Relaxed structures from a DFT study of Hf on Si's site next to interstitial O in SiO2 (P3221)

They can include metastable forms, forms that only their symmetry keeps from distorting, and reference structures, such as a clean host or a free molecule. Many lattices were held, and may come from another functional. Learned potentials proposed many of the starting structures, and made any amorphous part.

A supercell with the defect (1 Hf, 97 O and 47 Si atoms, charge +2, net moment 2 μB), relaxed in HSE06:
145
Lattice="-12.2981 4.2602 0 -2.4596 -12.7805 0 7.3788 4.2602 10.8321" pbc="T T T"
Si -3.665 -6.256 0.016
Si -8.53 -6.217 0
Si -8.488 2.234 0.029
Si -13.45 -6.069 0.127
Si -11.113 -2.09 0.133
O -2.199 -6.02 0.642
O -4.652 -1.712 0.6
O -11.999 2.465 0.565
O -4.638 -10.253 0.667
O -7.097 -5.99 0.697
O -9.64 -1.809 0.709
O -7.043 2.454 0.677
O -11.993 -5.844 0.751
O -2.193 -2.505 1.046
O -9.573 -6.715 1.127
O -7.124 -2.464 1.098
O -4.591 1.644 1.123
O -9.549 1.742 1.121
O -4.65 -6.811 1.175
O -2.164 -10.856 1.254
O -12.094 -2.644 1.292
Si -3.633 -2.253 1.724
Si -3.657 -10.73 1.848
Si -6.089 -6.524 1.832
Si -8.559 -2.295 1.803
Si -6.036 1.848 1.783
Si -11.016 1.982 1.756
Si -10.985 -6.47 1.859
Si -1.255 -6.506 1.855
O -11.555 -7.877 2.395
O -9.007 -3.708 2.434
O -4.187 -3.62 2.366
O -6.6 0.48 2.399
O -11.522 0.612 2.419
O -1.637 0.614 2.427
O -6.649 -7.902 2.489
O -1.933 -7.789 2.555
O -3.508 -1.163 2.915
O 1.34 -1.131 2.887
O -5.943 -5.449 3.027
O -1.132 -5.355 2.969
O -8.494 -1.209 2.996
O -5.921 2.911 2.996
O -3.697 -9.659 3.071
O -10.866 -5.44 3.088
Si -7.647 -8.574 3.544
Si -5.01 -4.262 3.589
Si -0.134 -4.263 3.601
Si -7.542 -0.064 3.6
Si -2.562 -0.047 3.563
Si -10.02 4.254 3.553
Si -2.746 -8.526 3.713
Si -9.879 -4.298 3.656
O -8.727 -7.553 4.139
O -8.437 1.123 4.214
O -3.497 1.12 4.216
O 1.335 1.123 4.214
O -10.768 -3.157 4.35
O -5.948 -3.184 4.329
O -1.046 -3.114 4.265
O -3.728 -7.502 4.567
O -8.87 -4.963 4.735
O 0.827 -4.908 4.721
O -3.93 -4.842 4.653
O -9.086 3.616 4.702
O -1.704 -9.151 4.765
O -6.59 -0.66 4.762
O -1.67 -0.623 4.769
O -4.202 3.649 4.808
Si -8.564 -6.432 5.313
Si 1.422 -6.223 5.425
Si -6.054 -2.015 5.434
Si -1.12 -1.997 5.415
Si -8.558 2.249 5.364
Si -3.738 2.153 5.379
Si 1.242 2.221 5.383
Si -3.422 -6.12 5.464
O -7.021 -6.583 5.781
O -1.89 -5.992 5.899
O -9.423 -1.625 6.043
O -7.109 2.524 6.028
O -4.592 -1.724 6.056
O 0.316 -1.736 6.075
O 2.655 2.418 6.111
O -2.384 2.742 6.144
Hf -3.191 4.945 6.322
O 0.103 1.743 6.437
O 2.76 -2.51 6.542
O -4.727 1.664 6.521
O -7.108 6.017 6.524
O -7.025 -2.49 6.643
O -2.134 -2.487 6.581
O 0.478 -6.704 6.651
O -4.346 -6.463 6.745
Si -1.015 -6.467 7.189
Si 1.326 -2.25 7.225
Si -8.511 -2.215 7.231
Si -3.577 -2.196 7.201
Si -6.176 1.957 7.208
Si 3.746 1.972 7.214
Si -1.244 2.089 7.21
O -1.61 -7.832 7.807
O -6.928 -5.011 7.814
O -9.091 -3.618 7.773
O -6.701 0.572 7.818
O -4.127 -3.585 7.887
O 0.82 -3.625 7.892
O 3.301 0.592 7.908
O -1.845 0.767 7.864
O -3.977 4.549 7.997
O -1.087 -5.341 8.342
O 3.825 3.126 8.338
O -1.096 3.294 8.254
O -3.539 -1.134 8.407
O 1.387 -1.127 8.378
O -6.056 3.038 8.393
O 3.832 -5.461 8.486
O -6.047 -5.298 8.605
Si 2.309 -8.514 8.96
Si -0.139 -4.233 9.036
Si 2.308 0.011 9.041
Si -0.098 4.355 8.964
Si -7.588 0.023 9.052
Si -2.654 0.042 9.069
Si -5.096 4.131 9.091
Si -4.838 -3.972 9.237
O 1.411 -7.371 9.638
O 1.355 1.179 9.614
O -5.966 5.404 9.554
O -1.043 5.483 9.618
O -1.074 -3.088 9.682
O 3.768 -3.083 9.651
O -5.913 -2.976 9.807
O -3.646 1.094 9.762
O 5.765 3.634 10.07
O 0.767 3.669 10.125
O 0.741 -4.899 10.214
O -1.632 -0.572 10.151
O -6.605 -0.489 10.233
O -4.051 -4.843 10.264
O 3.177 -0.601 10.256
O -4.339 3.542 10.381
Si 6.22 2.238 10.742
Si 1.308 -6.28 10.816
Si 1.276 2.288 10.785
